With r2SCAN, of the electrons alone, at long wavelengths, we obtain for Br2 Cl2 Ge1 Rb2 in Fmm2 a birefringence of 0.124 and an index of refraction (n) of 1.915.

With PBEsol, for the best-conducting or the mean polarisation, we obtain for the Mg-Pd-Zn compound Mg2PdZn in Fm-3m (wavelength: 633, thickness: 10) an energy of the first plasmon for the polarisation of highest conductivity or averaged over polarisations of 12.56 eV.

With BSE on r2SCAN, we obtain for F11 P1 Si2 in Cm (element: P) a BSE core-exciton binding energy of the first P K-edge peak of 6.8 eV and a linear dichroism at the P 1s absorption edge of 1.874 Mb.

With HSE06, we obtain for strontium yttrium indium telluride (SrYInTe3) in C2/m a magnetization M of 0.00 μB/atom.